Computed values

* OH⁻ attack on the germanium model cluster Ge(GeH3)2F-H in water with cleavage of the Ge–H bond, associative pathway, 3 additional explicit waters, etchant concentration 1 mol/L: ωB97M-V/C-PCM//B3LYP-D4 (remark: this method missed its lab check; the change with temperature is unreliable; rough, as its top isn't a saddle; ωB97M-V's barriers for Ge and SiGe are far above those from measured etch rates) log10 k (Eyring, per bond, k in s⁻¹, 80 °C, 1 M etchant) -2.8
* the fourth transition state in the aqueous oxidation of the Si-H bond of SiHF2-H by HO2⁻, 3 further explicit waters, etchant at 1 mol/L, multistep oxidation; at this point: 4 H transfers: B3LYP-D4/C-PCM Si-H bond distance (bond to the leaving group) 1.476 angstrom, absolute value of the imaginary frequency 898 1/cm